PBEsol run on AlCaCu2 in R-3m, rhombohedral, point defect H_i×, 32-atom simulation cell finished: electronic density of states near the Fermi level (within about 0.4 eV) = 0.426 states/eV per atom
HSE06 run on InGa2As2Sb in I-4m2, (100) surface, 10.5 Å film (remark: doubtful: it includes the strain energy of another functional's geometry) finished: surface energy γ = 0.5 J m-2
PBEsol run on NiAs-type MgSe in P63/mmc finished: formation energy per atom = -1.3 eV atom⁻¹; vs experiment: MgSe (phase not stated): formation enthalpy = -65.2 kcal/mol (298 K)
rSCAN run on Se8VW3 in Pmm2, orthorhombic, point defect Va_W× (site 3 of 3), 24-atom simulation cell (remark: doubtful: the cells may be in different spin or electronic states, so their differences needn't come from the stated change) finished: electronic density of states near the Fermi level (within about 0.4 eV) = 0.469 states/eV per atom